Calculated properties

Janus SnSSe, P = 0.5 GPa by PBE+D3(BJ) (remark: doubtful) => static dielectric constant 18.8
monoclinic Sr2Sn2As3Cl3 [Cm], biaxially strained by -0.75% in the (100) plane by rev-vdW-DF2 => lattice constant a 15.72 Å, lattice constant b 4.244 Å, lattice constant c 8.930 Å, density 4.499 g/cm³, mean distance to the nearest neighbour 2.826 Å, shortest distance from Sr to its first shell of neighbours 2.831 Å
InGaSSe, nanosheet, uniaxial ΔL/L_0 = +1.2% along the in-plane direction orthogonal to a shortest lattice vector by r2SCAN => ionization potential 6.29 eV
CdZnH2F2 [Cmmm], at 5 GPa by SevenNet-0 (machine-learned potential) (remark: doubtful: it relaxed to a cell whose proportions differ from the given one's by over 8%) => volume 11.4 Å³/atom